DFT results

Calculations on a neutral In interstitial in ScInSi2O7 [C2] (33-atom cell) with r2SCAN+rVV10 yield a net spin magnetisation per cell of 1 Bohr magnetons and a maximum site-projected spin moment of 0.075 Bohr magnetons.
Calculations on Sb substituting for Te (site 3 of 3) in Mg4STe3 [P3m1] (1 in 12) with PBE (remark: doubtful: the moment doesn't fit the electron count, so bands are partly filled on this k-mesh) yield a net spin magnetisation per cell of 0.778 Bohr magnetons and a maximum site-projected spin moment of 0.200 Bohr magnetons.
With r²SCAN, we obtain for the V_In^{0} defect in InAlPAs [P3m1] (periodic cell with 36 atoms) (remark: doubtful) a net spin magnetisation per cell of 0.500 Bohr magnetons and a maximum site-projected spin moment of 0.121 Bohr magnetons.
With LDA, we obtain for the V_P^{0} defect (next to 2 Al and 2 Ga) in Ga4AlP3As2 [Cm] (periodic cell with 30 atoms) (remark: doubtful) a net spin magnetisation per cell of 0.405 Bohr magnetons and a maximum site-projected spin moment of 0.154 Bohr magnetons.
With PBEsol, we obtain for a vanadium dopant on a Sn site (site 2 of 2) in SnC (tin carbide) [P6_3mc] (biaxial ε_∥ = +0.8% on (0001), 6.25% V) a net spin magnetisation per cell of 1 Bohr magnetons and a maximum site-projected spin moment of 0.884 Bohr magnetons.
With LDA, we obtain for the Ge_N defect (next to 1 Ga and 3 In) in InGaAlN3 [P3m1] (sublattice concentration 1/18) (remark: doubtful: the moment doesn't fit the electron count, so bands are partly filled on this k-mesh) a net spin magnetisation per cell of 0.625 Bohr magnetons and a maximum site-projected spin moment of 0.073 Bohr magnetons.
With PBE, we obtain for the Zn_Ga defect (site 2 of 2) in YGa2N3 [P3m1] (sublattice concentration 1/8) a net spin magnetisation per cell of 0.998 Bohr magnetons and a maximum site-projected spin moment of 0.162 Bohr magnetons.
Calculations on the Pt_Ni defect in Co2NiAl [I4/mmm] (sublattice concentration 1/8) with PBEsol (remark: doubtful) yield a net spin magnetisation per cell of 20.76 Bohr magnetons.
With PBE, we obtain for the Cl_O defect in O3-sodium cobalt oxide (12.5% Cl doping) (remark: doubtful: the run may have ended in a false, metastable or unconverged electronic or spin state) a net spin magnetisation per cell of 11 Bohr magnetons and a maximum site-projected spin moment of 2.638 Bohr magnetons.
With r²SCAN, we obtain for the La_Ba defect in BaSrNiWO6 [F-43m] (sublattice concentration 1/4) a net spin magnetisation per cell of 7 Bohr magnetons and a maximum site-projected spin moment of 1.628 Bohr magnetons.
Calculations on the Ge_Al defect in Bi2FeAlO6 [R3] (sublattice concentration 1/4) with PBEsol yield a net spin magnetisation per cell of 19 Bohr magnetons and a maximum site-projected spin moment of 3.889 Bohr magnetons.
Calculations on the Vac_V^{0} defect (8-fold site) in TaNbV2O10 [Pm] (periodic cell with 28 atoms) with LDA+U (remark: doubtful: the moment doesn't fit the electron count, so bands are partly filled on this k-mesh) yield a net spin magnetisation per cell of 1.863 Bohr magnetons and a maximum site-projected spin moment of 0.552 Bohr magnetons.
Calculations on the Cu_Fe defect in FeGa3 (iron trigallide) [P4_2/mnm] (12.5% Cu doping) with PBE (remark: doubtful: the moment doesn't fit the electron count, so bands are partly filled on this k-mesh) yield a net spin magnetisation per cell of 0.783 Bohr magnetons and a maximum site-projected spin moment of 0.241 Bohr magnetons.
Calculations on Zr substituting for Nb in Li2TaNbO6 [R3] (1 in 4) with PBE yield a net spin magnetisation per cell of 0.999 Bohr magnetons and a maximum site-projected spin moment of 0.101 Bohr magnetons.
With PBE, we obtain for the Vac_O^{0} defect (site 6 of 8) in Ti3VO8 [Pm] (periodic cell with 24 atoms) a net spin magnetisation per cell of 4 Bohr magnetons and a maximum site-projected spin moment of 1.183 Bohr magnetons.
With PBE, we obtain for Sb substituting for Sn in a sheet of TiSn2S6 (1 in 6) (remark: doubtful) a net spin magnetisation per cell of 0.500 Bohr magnetons and a maximum site-projected spin moment of 0.057 Bohr magnetons.
Calculations on Bi substituting for Ge in HfGeO4 [Cmmm] (1 in 4) with TASK (remark: doubtful) yield a net spin magnetisation per cell of 0.500 Bohr magnetons and a maximum site-projected spin moment of 0.107 Bohr magnetons.
With r2SCAN+D3(BJ), we obtain for the F_O defect (next to 6 Mg) in ordered Mg0.6Zn0.4O [R-3m] (20% F doping) (remark: doubtful) a net spin magnetisation per cell of 0.100 Bohr magnetons and a maximum site-projected spin moment of 0.021 Bohr magnetons.
Calculations on the V_Li^{0} defect in ferroelectric lithium niobate [R3c] (periodic cell with 40 atoms) with PBE yield a net spin magnetisation per cell of 1 Bohr magnetons and a maximum site-projected spin moment of 0.110 Bohr magnetons.
With mBJ, we obtain for the Ge_Ga defect in GaAlO3 [R3c] (sublattice concentration 1/8) a net spin magnetisation per cell of 1 Bohr magnetons and a maximum site-projected spin moment of 0.392 Bohr magnetons.
With PBE, we obtain for the Au_Ni defect in half-Heusler ScNiSb [F-43m] (sublattice concentration 1/8) (remark: doubtful) a net spin magnetisation per cell of 0.235 Bohr magnetons and a maximum site-projected spin moment of 0.015 Bohr magnetons.
With PBE+D3, we obtain for the Al_Si defect in ZnCdGeSiO6 [R3] (sublattice concentration 1/4) a net spin magnetisation per cell of 0.998 Bohr magnetons and a maximum site-projected spin moment of 0.096 Bohr magnetons.
Calculations on a neutral Cs vacancy in CsKHCl [P4mm] (32-atom cell) with PBEsol yield a net spin magnetisation per cell of 1 Bohr magnetons and a maximum site-projected spin moment of 0.128 Bohr magnetons.
Calculations on N substituting for S in In3GaSe3S [P3m1] (under -3% of biaxial strain in the (0001) plane (on the ordered crystal's own axes), 1 in 4) with PBE+D3(BJ) (remark: doubtful: the moment doesn't fit the electron count, so bands are partly filled on this k-mesh) yield a net spin magnetisation per cell of 0.556 Bohr magnetons and a maximum site-projected spin moment of 0.171 Bohr magnetons.
Calculations on P substituting for Si in Ge5Si [P63mc] (1 in 6) with MS2 (remark: doubtful) yield a net spin magnetisation per cell of 0.305 Bohr magnetons and a maximum site-projected spin moment of 0.020 Bohr magnetons.
With PBEsol, we obtain for the V_Zr^{0} defect in t-zirconia (periodic cell with 24 atoms) (remark: doubtful) a net spin magnetisation per cell of 4 Bohr magnetons.
With r2SCAN+D4, we obtain for the V_H^{0} defect in Ca2AsH [P4/mmm] (periodic cell with 32 atoms) a net spin magnetisation per cell of 1.021 Bohr magnetons and a maximum site-projected spin moment of 0.031 Bohr magnetons.
Calculations on a neutral Mn-on-Ti antisite in pyrophanite (MnTiO3) [R-3] (40-atom cell) with revTPSS yield a net spin magnetisation per cell of 3 Bohr magnetons and a maximum site-projected spin moment of 4.317 Bohr magnetons.
With PBEsol, we obtain for the Al_Pt defect in Cs2PtI6 (cesium platinum iodide) [Fm-3m] (sublattice concentration 1/4) (remark: doubtful) a net spin magnetisation per cell of 0.418 Bohr magnetons and a maximum site-projected spin moment of 0.024 Bohr magnetons.
Calculations on the Sb_Si defect in zinc silicate-II (sublattice concentration 1/4) with PW91 (remark: doubtful: the cell isn't fully relaxed) yield a net spin magnetisation per cell of 0.926 Bohr magnetons and a maximum site-projected spin moment of 0.190 Bohr magnetons.
With PBE+D3, we obtain for the Al_Si defect in α-quartz silica [P3_221] (sublattice concentration 1/9) a net spin magnetisation per cell of 1 Bohr magnetons and a maximum site-projected spin moment of 0.224 Bohr magnetons.
With PBEsol, we obtain for a neutral Zr-on-Ba antisite in BaSrZrTiO6 [F-43m] (40-atom cell) (remark: doubtful: the moment doesn't fit the electron count, so bands are partly filled on this k-mesh) a net spin magnetisation per cell of 1.323 Bohr magnetons and a maximum site-projected spin moment of 0.580 Bohr magnetons.